Ca₃SnH₂ in Cmcm, no. 63, at a temperature of 600 K
functional: r²SCAN
wavenumber below which vibrational modes carry 50% of the heat current: 50 cm⁻¹
wavenumber below which vibrational modes carry 90% of the heat current: 201 cm⁻¹

half-Heusler YPtSb, at a temperature of 300 K
functional: r²SCAN
median phonon mean free path for heat conduction: 33 nm
median group velocity of heat-carrying phonons: 2.1 km/s
median lifetime of heat-carrying phonons: 14 ps